Computed values

Calculations on orthorhombic In2ZnPt2RhY3 [Amm2] with r²SCAN yield an interband ε2 (3 eV) of 12 and an interband ε2 (5 eV) of 7.9.
With r²SCAN, we obtain for Li4Pu3ZrS8 [R-3m] a magnetisation of 0.57 T and a spin polarisation at Fermi level of 100 %.
Calculations on Fr2LaF6 [P-62m] with r²SCAN yield an energy of formation of -3.2 eV/atom.
When V5O9 (P-1) is measured, the Curie-Weiss temperature is -18 K (fit above the metal-insulator transition). With r²SCAN, we obtain for Magnéli phase V5O9 a Curie temperature of 498 K, a mean field temperature of 750 K, a Curie Weiss temperature of 704 K and a magnon bandwidth of 493 meV.